Computed values

When the reaction Ru(CH2CHCH2)2* → Ru(CH2CHCH2)(CH2CCH2)* + H* on Ru(0001) is calculated with RPBE//rev-vdW-DF2 (remark: the barrier may be far too high, as the path may not begin at the reactant's lowest pose), the activation energy from the adsorbed reactant is 0.46 eV.
When the reaction Mo(CH3NCH2)(N(CH3)2)3* → Mo(N(CH3)2)3* + CH3NCH2* on Mo(111) is calculated with r²SCAN+rVV10//rev-vdW-DF2 (remark: the same calculation in rev-vdW-DF2 missed its lab check), the activation energy from the adsorbed reactant is 0.07 eV.